[r2SCAN] low-density a-InGaZnO4 (ρ = 4.75 g/cm³), O atom (bonded to 1 In and 2 Zn; 3.06 Å from the defect) at an O vacancy holding two H (charge 0; as two H on metals; the missing O was bonded to 2 In and 1 Zn; nearest metals In at 2.1 Å, In at 2.5 Å, Zn at 2.5 Å, Zn at 2.6 Å and Zn at 3.7 Å) (remark: such values missed their lab check; a learned potential made the glass): oxygen-17 quadrupolar coupling C_Q = 5.34 MHz, electric-field-gradient (EFG) asymmetry η = 0.39
[HSE06 on r2SCAN geometries] amorphous Ga-Zn oxide (Ga:Zn = 1:2), O atom (bonded to 4 Zn; 2.98 Å from the defect) at an O vacancy (charge 0; the missing O was bonded to 1 Ga and 3 Zn; nearest metals Zn at 1.5 Å, Ga at 1.7 Å, Zn at 2.0 Å, Zn at 3.1 Å and Zn at 3.2 Å) (remark: such values missed their lab check; a learned potential made the glass): oxygen-17 quadrupolar coupling C_Q = 2.70 MHz
[HSE06 on r2SCAN geometries] amorphous In-Ga-Zn-O (In:Ga:Zn = 10:1:1), O atom (bonded to 2 In, 1 Ga and 1 Zn; 3.91 Å from the defect) at interstitial H (charge +1; as a hydroxyl; nearest metals In at 2.5 Å, In at 2.7 Å, Ga at 2.7 Å, In at 2.8 Å and In at 2.9 Å) (remark: such values missed their lab check; a learned potential made the glass; includes a lasting rearrangement of the glass): oxygen-17 quadrupolar coupling C_Q = 2.13 MHz
[r2SCAN with semicore states] a-InGaO (In:Ga = 1:1), O atom (bonded to 3 In and 1 Ga at 2.00 to 2.40 Å), undefected host, quenched structure no. 2 (remark: such values missed their lab check; a learned potential made the glass): oxygen-17 quadrupolar coupling C_Q = 3.10 MHz